DFT results

bond scission of adsorbed AlH$_2$F that gives AlHF* and H* on ruthenium (0001); optB88-vdW//rev-vdW-DF2 (remark: the same calculation in rev-vdW-DF2 missed its lab check); activation barrier from the adsorbed reactant 0.08 eV; energy of the transition state relative to the gas-phase reactant -3.28 eV
CCO* → CO* + C* on W(110); RPBE//rev-vdW-DF2; activation barrier from the adsorbed reactant 0.62 eV
cyclo[CH(SiI)CHCHCHCH](ads) → cyclo[CH(Si)CHCHCHCH](ads) + I(ads) on the mixed Ru/Si-terminated (110) surface of CsCl-structured RuSi; optB88-vdW//rev-vdW-DF2 (remark: the same calculation in rev-vdW-DF2 missed its lab check; close to its periodic image, so may depend on the cell's size; the barrier may be far too high, as the path may not begin at the reactant's lowest pose; DFT didn't follow the whole path); activation barrier from the adsorbed reactant 0.43 eV
the reaction Pt(CH2)(CH3)* → Pt(CH3)* + CH2* on Si-terminated PtSi(011) (axes b < a < c); rev-vdW-DF2 (remark: this method missed its lab check); activation barrier from the adsorbed reactant 0.43 eV
reaction Rh(C2H4)2(Cp)* → Rh(C2H4)(Cp)* + C2H4* on Rh(111) precovered with 5.1 H per nm², 1.57 nm² cell; optB88-vdW//rev-vdW-DF2 (remark: the same calculation in rev-vdW-DF2 missed its lab check on clean surfaces' barriers; a lower path, on which other bonds change too, may exist; only an estimate, as no saddle converged); activation barrier from the adsorbed reactant 1.05 eV; energy of the transition state less that on the clean surface, both relative to the gas -0.39 eV
reaction Ta(N(CH3)2)2* → Ta(CH3NCH2)(N(CH3)2)* + H* on Si-terminated TaSi2(10-12); RPBE//rev-vdW-DF2 (remark: the barrier may be too low, as DFT didn't follow the whole path); activation barrier from the adsorbed reactant 1.36 eV
reaction Ni(CH2CHCH2)(Cp)* → Ni(Cp)* + CH2CHCH2* on Si-terminated NiSi2(111); r2SCAN+rVV10//rev-vdW-DF2 (remark: the same calculation in rev-vdW-DF2 missed its lab check; DFT didn't follow the whole path); activation barrier from the adsorbed reactant 0.43 eV; energy of the transition state relative to the gas-phase reactant -1.51 eV
Cl-precovered Mo(110) (5.3 × 10¹⁴ Cl cm⁻²): H$_2$* → 2 H*, 1.12 nm² cell; optB88-vdW//rev-vdW-DF2 (remark: the same calculation in rev-vdW-DF2 missed its lab check on clean surfaces' barriers); activation barrier from the adsorbed reactant 0.10 eV; reverse activation barrier from the separately adsorbed products 1.05 eV; energy of the transition state relative to the gas-phase reactant -0.01 eV; energy of the transition state less that on the clean surface, both relative to the gas 0.25 eV
the reaction CH3N(CH2)CH2* → CH3NCH2* + CH2* on Al/Sc-terminated Al3Sc(111); optB88-vdW//rev-vdW-DF2 (remark: the same calculation in rev-vdW-DF2 missed its lab check); activation barrier from the adsorbed reactant 1.18 eV
C2* decomposition to 2 C* over CoSi$_2$(111) with Si termination; optB88-vdW//rev-vdW-DF2 (remark: the same calculation in rev-vdW-DF2 missed its lab check; the saddle has no imaginary mode on a rigid slab; the barrier may be too low, as DFT didn't follow the whole path); activation barrier from the adsorbed reactant 2.24 eV
surface reaction H$_2$O_ad → OH_ad + H_ad on Si-terminated MoSi$_2$(112) (tetragonal phase) in the presence of 12.1 coadsorbed O per nm², 1.24 nm² cell; optB88-vdW//rev-vdW-DF2 (remark: the same calculation in rev-vdW-DF2 missed its lab check on clean surfaces' barriers; the surface itself rearranges; the layer has a lower arrangement that the search missed; may include a further rebuilding of the surface); activation barrier from the adsorbed reactant 0.74 eV
the reaction Al(Cp)* → Al* + (Cp)* on Al-terminated θ-CuAl2(001) precovered with 10.9 Al per nm², 1.46 nm² cell; optB88-vdW//rev-vdW-DF2 (remark: the same calculation in rev-vdW-DF2 missed its lab check on clean surfaces' barriers; the surface itself rearranges); activation barrier from the adsorbed reactant 0.57 eV
the reaction CCH2OH* → CCHOH* + H* on Ir(111); optB88-vdW//rev-vdW-DF2 (remark: the same calculation in rev-vdW-DF2 missed its lab check); activation barrier from the adsorbed reactant 0.58 eV
splitting of CHCCH* into CHC* + CH* on the mixed nitrogen/titanium-terminated TiN(100) surface; r2SCAN+rVV10//rev-vdW-DF2 (remark: the same calculation in rev-vdW-DF2 missed its lab check); activation barrier from the adsorbed reactant 2.30 eV
dissociation of adsorbed Al(C$_2$H$_5$)$_3$Cl into adsorbed Al(C$_2$H$_5$)$_3$ and an adsorbed Cl atom on Al-terminated γ-TiAl(110); r2SCAN+rVV10//rev-vdW-DF2 (remark: the same calculation in rev-vdW-DF2 missed its lab check; only an estimate, as no saddle converged; the slab's lower magnetic state isn't used); activation barrier from the adsorbed reactant 0.60 eV
reaction AlCpCl* → AlCl* + (Cp)* on Al-terminated Al3Ti(110); r2SCAN+rVV10//rev-vdW-DF2 (remark: the same calculation in rev-vdW-DF2 missed its lab check); activation barrier from the adsorbed reactant 0.62 eV
the reaction OC(O)C(O)O* → OC(O)CO* + O* on Cu(111); RPBE//rev-vdW-DF2; activation barrier from the adsorbed reactant 1.31 eV
C$_2$H$_5$(ads) → CH$_3$(ads) + CH$_2$(ads) on NbSi$_2$(10$\bar{1}$2) with Si termination; optB88-vdW//rev-vdW-DF2 (remark: the same calculation in rev-vdW-DF2 missed its lab check; the surface itself rearranges); activation barrier from the adsorbed reactant 1.87 eV
bond scission of adsorbed SiCl$_2$(CH$_3$)$_2$ that gives SiCl(CH$_3$)$_2$* and Cl* on nickel (111); rev-vdW-DF2 (remark: this method missed its lab check; further bonds break past the saddle); activation barrier from the adsorbed reactant 0.48 eV; energy of the transition state relative to the gas-phase reactant -0.06 eV
reaction Rh(CH3C(O)CHC(CH2)O)* → Rh* + CH3C(O)CHC(CH2)O* on Si-terminated MnP-type RhSi(011) (axes b < a < c); RPBE//rev-vdW-DF2; activation barrier from the adsorbed reactant 1.06 eV
the reaction CHCC* → CH* + C2* on Al-terminated RuAl(100); optB88-vdW//rev-vdW-DF2 (remark: the same calculation in rev-vdW-DF2 missed its lab check); activation barrier from the adsorbed reactant 2.05 eV
reaction Ti(CH3)* → Ti* + CH3* on Si-terminated TiSi(210) (axes b < c < a); r2SCAN+rVV10//rev-vdW-DF2 (remark: the same calculation in rev-vdW-DF2 missed its lab check); activation barrier from the adsorbed reactant 1.04 eV
SiHI(ads) → SiH(ads) + I(ads) on Ni-terminated δ-Ni$_2$Si(100) (axes b < a < c); rev-vdW-DF2 (remark: this method missed its lab check); activation barrier from the adsorbed reactant 0.36 eV
the reaction SiCl3N(CH3)2* → SiCl2N(CH3)2* + Cl* on Si-terminated IrSi(011) (axes b < a < c); RPBE//rev-vdW-DF2 (remark: the reactant is unbound in this method, so this means little); activation barrier from the adsorbed reactant 0.51 eV
*HCN → *CH + *N on t-WSi$_2$(112) (tetragonal phase, Si-terminated); rev-vdW-DF2 (remark: this method missed its lab check; the surface itself rearranges); activation barrier from the adsorbed reactant 0.95 eV; energy of the transition state relative to the gas-phase reactant -0.65 eV
splitting of CCCCC* into CCC* + C2* on the mixed aluminum/rhodium-terminated RhAl(110) surface; RPBE//rev-vdW-DF2; activation barrier from the adsorbed reactant 1.90 eV
hydrogen transfer from adsorbed H$_2$O to the N-terminated ε-TaN(10$\bar{1}$1) surface to form adsorbed OH; r2SCAN+rVV10//rev-vdW-DF2 (remark: the same calculation in rev-vdW-DF2 missed its lab check); activation barrier from the adsorbed reactant 0.18 eV; energy of the transition state relative to the gas-phase reactant -1.27 eV
reaction Sc(CH3NC(CH3)NCH2)* → Sc* + CH3NC(CH3)NCH2* on Sc/Si-terminated ScSi(010) (axes c < a < b); optB88-vdW//rev-vdW-DF2 (remark: the same calculation in rev-vdW-DF2 missed its lab check; the program warned about an electronic state); activation barrier from the adsorbed reactant 1.59 eV
decomposition of adsorbed MoO(HCl)(NH)Cl to adsorbed MoO(NH)Cl and HCl over the Mo/N-terminated (001) surface of β-Mo$_2$N; r2SCAN+rVV10//rev-vdW-DF2 (remark: the same calculation in rev-vdW-DF2 missed its lab check); activation barrier from the adsorbed reactant 0.16 eV
surface reaction CpH(ads) → Cp(ads) + H(ads) on CoAl(110) with Al/Co termination; RPBE//rev-vdW-DF2; activation barrier from the adsorbed reactant 0.80 eV; energy of the transition state relative to the gas-phase reactant 0.09 eV
reaction Ti(N(CH3)2)2* → Ti(CH3NCH2)(N(CH3)2)* + H* on Si-terminated C54-TiSi2(111); RPBE//rev-vdW-DF2 (remark: the barrier may be too low, as DFT didn't follow the whole path); activation barrier from the adsorbed reactant 1.05 eV